First-principles data

## Ru_Ta in a-Ru50Ta50, site average
RPBE on r2SCAN geometries results
remark: not checked against measurements; a learned potential made the glass; only 1 site gave a value; sites were chosen for an easy hop of the host's atom
migration barrier into a neighboring Ta vacancy: 1.32 eV

## P_Ta in a-Ni50Ta50, site average
PBEsol on r2SCAN geometries results
remark: not checked against measurements; a learned potential made the glass; only 2 sites gave a value; sites were chosen for an easy hop of the host's atom
migration barrier into a neighboring Ta vacancy: 0.80 eV